Calculated properties

triclinic C50H48N6S2 (P-1, No. 2) by rVV10 → density 1.293 g/cm³, mean distance to the nearest neighbour 1.154 Å, lattice constant a 9.505 Å, lattice constant b 10.70 Å, lattice constant c 11.16 Å, mean distance from the S site to its first shell of neighbours 1.671 Å
monoclinic BaSb3 (P21/c, No. 14), -3.6% biaxial strain in the (001) plane by DFT-HSE06 → lattice constant a 6.863 Å, lattice constant b 7.948 Å, lattice constant c 10.72 Å, density 5.909 g/cm³, mean distance to the nearest neighbour 2.985 Å, shortest distance from Ba to its first shell of neighbours 3.479 Å
triclinic Ga2Zn3CdAg2S8 (P1, No. 1), +3% uniaxial strain along [010], other dimensions held by DFT-PBEsol → electron effective mass 0.14 electron masses
rhombohedral carbon dioxide (R-3c, No. 167), at 2 GPa by mBEEF → theoretical smallest direct gap 7.650 eV
ScMnCl5 (C2/c), spins parallel by HSEsol → theoretical band gap 4.3 eV
orthorhombic HgAuCsO2 (Cmme, No. 67) by MGGAC → electron effective mass 1.25 electron masses
rhombohedral MoTiSi6C8 (R3m, No. 160), at 20 GPa by DFT-PBEsol → volume 10 Å³ per atom
RuAgF6 (P-31c) by DFT-PBEsol (remark: without LO-TO splitting) → highest zone-center phonon 656 cm⁻¹
rhombohedral silver bismuth selenide (R-3m, No. 166) by WC (remark: doubtful: it includes the strain energy of another functional's geometry) → formation energy -0.3 eV per atom; vs measured: AgBiSe2 (P-3m1): formation enthalpy -94.1 kJ/mol, or -0.244 eV/atom (298 K, EMF)
C5H4N2O3Se2 (P-1) by HSE06+D3 → theoretical band gap 3.2 eV
monoclinic beryllium diphosphide (P21/c, No. 14), at 10 GPa by DFT-PBEsol → theoretical smallest direct gap 0.827 eV
monoclinic ZnCu2GeS2Te2 (C2, No. 5) by SevenNet-l3i5+D3(BJ) (machine-learned potential) → shear modulus (Hill average) 18.18 GPa, Young's modulus (Hill average) 49.90 GPa, Poisson's ratio (Hill average) 0.373, longitudinal speed of sound in a polycrystal 4.052 km/s, transverse speed of sound in a polycrystal 1.826 km/s, elastic Debye temperature 218.0 K